Computed values

r2SCAN+rVV10 run on BaTiO3 (perovskite, 8 f.u. cell, 2 La in place of Ba, 2 Ga in place of Ti), single SQS, relaxed to zero stress (remark: not checked against measurements) finished: formation energy relative to 0.75 perovskite BaTiO3 + 0.25 perovskite LaGaO3 = 24.4 meV per formula unit